[PBEsol] monoclinic ScLiSTe [#9] (remark: doubtful): hole effective mass (harmonic mean over directions) = 2.648 m0
[PBEsol] tetragonal InV2 [#139], -3% biaxial strain in the (001) plane: volume per atom = 15.0 Å^3/atom
[PBEsol] rhombohedral NiCo3GeSi3 [#146]: electronic density of states near the Fermi level (within about 0.2 eV) = 0.398 states/eV per atom, modulus of rigidity (Hill average) = 104.0 GPa, modulus of elasticity (Hill average) = 269.3 GPa, elastic constant C11 = 364.0 GPa, elastic constant C12 = 145.9 GPa, elastic constant C13 = 144.3 GPa
[r2SCAN-L] tetragonal ordered PbS0.5Se0.5 [#141], at 1 GPa: volume per atom = 27.7 Å^3/atom